When Si on N's site with added H near the interface of Si3N4 on the polar faces of GaN (Si3N4/GaN interface 1, gallium-polar (0001) orientation of the GaN, 3.9 Å into the GaN) is calculated with HISS (remark: one site in one model; includes a wider rearrangement of the stack; its depth differs with its charge; not checked against measurements), the hydrogen binding energy referenced to the isolated atom in the n-type limit (Fermi energy at the CBM of GaN, positive if favorable) is 0.40 eV.